Compound; Symmetry; System; Functional; Remark; Theoretical band gap [eV]
AgMn₂Pd₆; C2/m; (001) surface, 7.8-Å-thick slab; HSE03; not the ground state; 0.00
NbSiY; P4/nmm; (100) surface, 7.9-Å-thick slab; HSE06; -; 0.00
MgPSn; -; thin (10-11)-oriented layer, around 8 Å in thickness, indices relative to the ordered structure's axes; HSEsol; -; 0.00
Al₄Co₂Ni; R3m; (11-20) surface, 5.4-Å-thick slab; HSE06; -; 0.00